DFT (r2SCAN) predicts that Hf3N6ScY2 (C2/m, No. 12) has an ε″ (interband, 3 eV) of 0.77 and an ε″ (interband, 5 eV) of 4.3.

DFT (r2SCAN) predicts that Fe2SiTi (Fm-3m, No. 225) has a conduction-band density-of-states effective mass of 8.6 m_0, an effective density of states at the conduction band edge at 300 K of 6.3e+20 per cm³, an energy separation to the next conduction band of 0.00 eV, a hole effective mass of 0.65 m_0, a mdh* of 1.2 m_0 and an effective valence band density of states (300 K) of 3.5e+19 per cm³.

hybrid DFT (HSE06) predicts that Fr2MnSe2 (Ibam, No. 72) has a calculated smallest direct gap of 2.85 eV and a calculated SOC-corrected band gap of 2.62 eV.

DFT (r2SCAN) predicts that LaMg2Pd4Al (R-3m) has a bulk modulus K of 89 GPa.